First-principles data

When the removal of one surface atom as GeH4(g) on initially bare Si0.5Ge0.5(100), with buckled dimers (p(2×2)), after adsorbing 3.3 H per nm² (1.23 nm² cell) is calculated with HSE06//r²SCAN+rVV10 (remark: not checked against measurements; an upper bound; one random arrangement of the alloy), the lowest-energy removal cost among the sites examined, any ligands taken off the surface is 5.02 eV. When the removal of one surface atom as Pd(g) on Pd(111) slab, initially bare, with Cl surface coverage of 11.4 atoms per square nanometre (0.79 nm² cell) is calculated with rev-vdW-DF2//r²SCAN+rVV10 (remark: not checked against measurements; a rebuilt layer, which a real surface needn't reach; an upper bound; its electronic state is in doubt; r2SCAN+rVV10's magnetism here may be an artefact), the lowest-energy removal cost among the sites examined, any ligands taken off the surface is 4.22 eV. When the removal of one surface atom as SiI4(g) on 4H-SiC(0001):H (1 ML H on the top Si layer) after substitution of 12.2 H nm⁻² by I (0.98 nm² cell) is calculated with r²SCAN+rVV10 (remark: not checked against measurements; a rebuilt layer, which a real surface needn't reach; an upper bound; on the hexagonally stacked one of this polytype's two terraces), the lowest-energy removal cost among the sites examined, any ligands taken off the surface is 0.00 eV. We ran HSE06//r²SCAN+rVV10 on the removal of one surface atom as SiF3(g) on Si(100)-(2×1) slab with one H per dimer atom, after 2.5 HF molecules per nm² are adsorbed (1.18 nm² cell) (remark: not checked against measurements; a rebuilt layer, which a real surface needn't reach; an upper bound) and found that its lowest-energy removal cost among the sites examined, any ligands taken off the surface is 3.09 eV. When the removal of one surface atom as GeBr4(g) on initially bare rutile GeO2(110), after replacing 1.9 O per nm² by 2 Br each (1.07 nm² cell) is calculated with r²SCAN+rVV10 (remark: not checked against measurements; an upper bound; sensitive to the slab's thickness), the lowest-energy removal cost among the sites examined, any ligands taken off the surface is 3.09 eV. When the removal of one surface atom as GaF3(g) on initially bare GaN(10-10), after adsorbing 8.1 F per nm² (0.99 nm² cell) is calculated with rev-vdW-DF2//r²SCAN+rVV10 (remark: not checked against measurements; a rebuilt layer, which a real surface needn't reach; an upper bound), the lowest-energy removal cost among the sites examined, any ligands taken off the surface is 4.79 eV. When the removal of one surface atom as GeBr2(g) on Ge(111), with one H on each top Ge atom, after replacing 4.8 H per nm² by Br (1.25 nm² cell) is calculated with RPBE//r²SCAN+rVV10 (remark: not checked against measurements; an upper bound), the lowest-energy removal cost among the sites examined, any ligands taken off the surface is 2.04 eV. When the removal of one surface atom as GaF3(g) on F-covered GaAs(110) at a coverage of 11.8 F atoms/nm², starting from the clean surface (1.35 nm² cell) is calculated with RPBE//r²SCAN+rVV10 (remark: not checked against measurements; a rebuilt layer, which a real surface needn't reach; an upper bound), the lowest-energy removal cost among the sites examined, any ligands taken off the surface is 1.03 eV. When the removal of one surface atom as PBr3(g) on Br-covered InP(110) at a coverage of 8.2 Br atoms/nm², starting from the clean surface (1.47 nm² cell) is calculated with rev-vdW-DF2//r²SCAN+rVV10 (remark: not checked against measurements; a rebuilt layer, which a real surface needn't reach; an upper bound), the lowest-energy removal cost among the sites examined, any ligands taken off the surface is 3.28 eV. When the removal of one surface atom as AuF(g) on Au(100) slab, initially bare, with F surface coverage of 8.9 atoms per square nanometre (1.34 nm² cell) is calculated with RPBE//r²SCAN+rVV10 (remark: not checked against measurements; a rebuilt layer, which a real surface needn't reach; an upper bound), the lowest-energy removal cost among the sites examined, any ligands taken off the surface is 1.59 eV. When the removal of one surface atom as AlI2(g) on Al(100) slab, initially bare, with I surface coverage of 12.6 atoms per square nanometre (1.27 nm² cell) is calculated with rev-vdW-DF2//r²SCAN+rVV10 (remark: not checked against measurements; a lower structure may exist; a rebuilt layer, which a real surface needn't reach; an upper bound), the lowest-energy removal cost among the sites examined, any ligands taken off the surface is 1.53 eV. When the removal of one surface atom as H2O(g) on (0001) surface of hexagonal La2O3, initially bare, after adsorbing 1.7 HF per square nanometre (1.20 nm² cell) is calculated with r²SCAN+rVV10 (remark: not checked against measurements; a rebuilt layer, which a real surface needn't reach; an upper bound), the lowest-energy removal cost among the sites examined, any ligands taken off the surface is 1.41 eV. When the removal of one surface atom as Mo(g) on Mo(211) slab, initially bare, with S surface coverage of 12.4 atoms per square nanometre (0.97 nm² cell) is calculated with RPBE//r²SCAN+rVV10 (remark: not checked against measurements; a rebuilt layer, which a real surface needn't reach; an upper bound; r2SCAN+rVV10's magnetism here may be an artefact), the lowest-energy removal cost among the sites examined, any ligands taken off the surface is 5.81 eV. When the removal of one surface atom as SiO(g) on rearranged bare C54-TiSi2(001) carrying 11.5 adsorbed O per nm² (1.57 nm² cell) is calculated with RPBE//r²SCAN+rVV10 (remark: not checked against measurements; a rebuilt layer, which a real surface needn't reach; an upper bound; r2SCAN+rVV10's magnetism here may be an artefact), the lowest-energy removal cost among the sites examined, any ligands taken off the surface is 3.33 eV. We ran r²SCAN+rVV10 on the removal of one surface atom as SnF4(g) on initially bare rutile SnO2(110) surface at HF coverage of 7.0 nm⁻² (1.29 nm² cell) (remark: not checked against measurements; an upper bound; sensitive to the slab's thickness) and found that its lowest-energy removal cost among the sites examined, any ligands taken off the surface is 5.16 eV. When the removal of one surface atom as GaF3(g) on rearranged form of bare β-Ga2O3(010), after replacing 7.3 O per nm² by 2 F each (1.37 nm² cell) is calculated with rev-vdW-DF2//r²SCAN+rVV10 (remark: not checked against measurements; a rebuilt layer, which a real surface needn't reach; an upper bound), the lowest-energy removal cost among the sites examined, any ligands taken off the surface is 3.16 eV.